Simulation summary

Compound; Symmetry; System; Method; Theoretical smallest direct gap [eV]
Sn2BiTaO6; Pmm2, orthorhombic; -; HSE06@PBE; 2.634
ZrGeSi2O8; C2/m, monoclinic; +2.4% biaxial strain parallel to (001); HSE06@PBE; 4.914